Calculated properties

Within HSE06-D3(BJ)//r2SCAN+rVV10 with a ωB97M-V cluster correction, the reaction B-O-H* + Sn(NMe2)4 → B-O-Sn(NMe2)3* + HNMe2 (next cycle's ligand exchange; following O-H* + BCl3 → O-BCl2* + HCl and then O-BCl2* + H2O → O-BCl(OH)* + HCl and then O-BCl(OH)* + H2O → O-B(OH)2* + HCl; the grafted B is bonded to one O of the surface) on α-cristobalite SiO₂(101) surface with 4.9 single silanol groups/nm² (simulation cell of area 1.63 nm²) (remark: not checked against measurements) is found to have an adsorption energy before reaction (negative if bound) of -1.58 eV, a reaction energy (from the separated reactants to the separated products) of -0.74 eV, a reaction energy (from the separated reactants to the adsorbed products, before desorption) of -2.31 eV and a desorption energy of the gaseous product of 1.57 eV.